compound	symmetry	case	method	remark	result
Cs3IrF6	C2/m	neutral native fluorine interstitial (F_i), 30-atom host supercell, chemical potentials taken from the elemental phases	DFT (r2SCAN)	-	formation energy E_f -2.30 eV
HfTa2Cr8Al	P3m1	-	HSE12	-	density of states N(E) averaged over approximately E_F ± 0.4 eV 0.396 states/eV per atom
AuCoF6	P-1	2D form, thickness 1 layer	DFT (r2SCAN)	-	calculated bandgap energy 1.43 eV
Cu2GeSeS2	Cc	-	DFT (LDA)	doubtful: it includes the strain energy of another functional's geometry	formation energy referenced to the Cc phases of Cu2GeSe3 and Cu2GeS3 9.957 meV atom⁻¹
FeAl5	P21/m	neutral Al vacancy (site 3 of 4), 36-atom cell	SG4	-	density of states N(E) averaged over approximately E_F ± 0.4 eV 0.417 states/eV per atom
TiTaMoIr	F-43m	(1 1 0)-oriented surface, d_slab = 6.6 Å	DFT-PBEsol	-	electron work function 4.68 eV
CaPtAs	P-6m2	(11-20) surface, 4.2 Å film	DFT (r2SCAN)	-	electron work function 3.72 eV
TiCo5	Cmmm	(1 0 0)-oriented surface, d_slab = 3.5 Å	MACE-MPA-0 (machine-learned potential)	-	specific surface energy 2.40 J m⁻²
Cs2AuCdO	P-1	neutral Cs vacancy (3-fold site), 30-atom cell	HSEsol	-	density of states N(E) averaged over approximately E_F ± 0.4 eV 0.120 states/eV per atom
Sb2STe2	Cm	Br substituting for S (3-fold site), 1 in 6	DFT (LDA)	doubtful: it includes the strain energy of another functional's geometry	substitutional energy -0.42 eV
GaB5P6	Cm	neutral B-on-P antisite (site 3 of 6), 24-atom cell	DFT (r2SCAN)	-	mean radial displacement of the defect's first coordination shell (positive outward) -0.142 Å; largest displacement of a host atom 0.176 Å
CeCoGe3	I4mm	(1 0 0)-oriented surface, d_slab = 10.6 Å	DFT (r2SCAN)	-	electron work function 4.07 eV
Ti2Si3	Fmmm	antimony incorporated on the silicon sublattice (SbSi) (site 1 of 2), 1 out of 18	DFT-PBEsol	-	substitutional energy 0.54 eV
MgCd2S3	Cm	neutral sulfur monovacancy (VS) (site 2 of 6), 36-atom host supercell, chemical potentials taken from the elemental phases	AM05	doubtful: it includes the strain energy of another functional's geometry	formation energy E_f 2.68 eV
Mg2In6Ga	Immm	-	DFT (LDA)	-	density of states N(E) averaged over approximately E_F ± 0.4 eV 0.420 states/eV per atom
HfZr7C4N	R3m	-	BEEF-vdW	-	calculated bandgap energy 0.00 eV